1. ordered CsCl0.2I0.8 (#71): r2SCAN (remark: doubtful) direction-averaged hole mass m_h (harmonic mean) 1.588 m₀